First-principles data

[DFT (PBEsol)] Ba4YAsO8 (space group Cmmm): bulk modulus K = 107 GPa